Computed values

Formula & Symmetry & Case & Functional & Remark & Result \\
\hline
monolayer BiOI/Ag(110) interface & - & - & r2SCAN+rVV10 with HSE06 band edges & this method failed a lab check: a barrier's change between two contacts, against spectra & electron Schottky barrier -0.736 eV \\
trigonal ZnS & P3m1 & electron carriers & r2SCAN + spin-orbit coupling & - & thermoelectric power at 300 K and a carrier density of 1e+19 cm⁻³ -114 μV/K; thermoelectric power at 300 K and a carrier density of 1e+20 cm⁻³ -32 μV/K \\
tetragonal SrAu$_2$Al$_2$ & I4/mmm & - & r²SCAN & - & abs(C$_Q$) for Au 12.1 MHz; maximum gold nuclear quadrupole resonance (NQR) frequency 6.06 MHz \\
monoclinic ordered Sr$_{0.25}$Ca$_{0.75}$HfO$_3$ & Pm & substitutional Nb impurity at the Hf site ($\mathrm{Nb_{Hf}}$), 2c site at fractional coordinates (0.49, 0.25, 0.96), growth optimized for forming this defect & r2SCAN with HSE06 band edges & further charges may be stable & formation energy ΔE$_f$ with the Fermi level at the center of the bandgap -0.84 eV \\
tetragonal ordered Mg$_{0.2}$Hg$_{0.8}$S & I$\bar{4}$m2 & - & HSE06 + spin-orbit coupling & - & thermoelectric power of the undoped crystal at 600 K with density-of-states scattering -767 μV/K; thermoelectric power of the undoped crystal at 900 K with density-of-states scattering -500 μV/K \\
hexagonal CaNi$_2$Pt$_3$ & P6/mmm & - & r2SCAN + spin-orbit coupling & - & magnetocrystalline anisotropy K -2.71 MJ/m³; MCA energy -0.83 meV per magnetic atom \\
tetragonal VFe$_4$Co & P4/mmm & - & r2SCAN + spin-orbit coupling & - & magnetocrystalline anisotropy K -0.67 MJ/m³; MCA energy -0.049 meV per magnetic atom \\
hexagonal Sc$_2$(SeO$_3$)$_3$ & P6$_3$/m & substitutional Mg impurity at the Sc site ($\mathrm{Mg_{Sc}}$), growth conditions most conducive to defect formation & r2SCAN with HSE06 band edges & further charges may be stable & formation energy ΔE$_f$ with the Fermi level at the center of the bandgap 0.13 eV \\